Simulation summary

We ran SevenNet-l3i5+D3(BJ) (machine-learned potential) on Ba2CaB2Se4S2 (P-1) and found that its transverse acoustic velocity vT in polycrystalline form is 1.823 km/s and its Debye temperature ΘD from the average sound velocity is 205.9 K.

We ran GGA-PBEsol on CaF2-type NiSi2 ((001) in-plane biaxial strain of +1%) and found that its resistivity–mean free path product in the basal plane is 12.48 10⁻¹⁶ Ω m², its c-axis resistivity–mean free path product is 13.91 10⁻¹⁶ Ω m², its strain energy per atom is 1.056 meV atom⁻¹ and its ⟨σ∥⟩ (tension positive) is 1.496 GPa.

When ordered In0.5Al0.5Sn (No. 123) is calculated with GGA-PBEsol (remark: doubtful), the average Fermi velocity is 10.69 10⁵ m/s.

When Zn4Se3Te (Pmm2) (+1.8% shear strain between [100] and [001]) is calculated with rVV10, the strain energy per atom is 0.353 meV atom⁻¹ and the stress in shear is 0.251 GPa.

When Ni4AgAl5 (No. 123) is calculated with OFR2, the volume per atom is 13 Å3/atom.

We ran HSE on ScPt5P (No. 123) and found that its theoretical band gap is 0.0 eV.

We ran r²SCAN+rVV10 on Sc6Cr2InS3 (C2/m) (remark: not the ground state) and found that its average DOS within approximately ±0.4 eV of the Fermi level is 0.586 states/eV per atom, its spin polarisation near the Fermi level is -1.94 % and its maximum spin magnetic moment on a single atom is 4.122 Bohr magnetons.

We ran HSE on RbNbSe3 (No. 36) ((001) in-plane biaxial strain of -1%) and found that its theoretical direct gap Eg,dir is 0.469 eV, its strain energy per atom is 0.648 meV atom⁻¹ and its ⟨σ∥⟩ (tension positive) is -0.354 GPa.